First-principles data

| Formula | Space group | System | Method | Remark | Result |
|---|---|---|---|---|---|
| ordered AlAs0.5Sb0.5 | I-42d, No. 122 | - | PBEsol | - | energy of formation -0.3 eV per atom |
| Cd4Se5Sn | I4/mmm, No. 139 | - | HSE06 | - | calculated band gap 0.0 eV |
| Al5PAsSb3 | R3m | Si substituting for Al (next to 3 P and 1 Sb), 1 in 20 | HISS | doubtful | net spin moment of the cell 0.500 μB; largest spin moment on one atom 0.099 μB |
| In2PAs | Pca21 | (100) surface, 7.3 Å film | r²SCAN | - | mean distance to the nearest neighbour 2.557 Å; distance between the film's outermost nuclei 6.830 Å; shortest distance between two atoms 2.513 Å |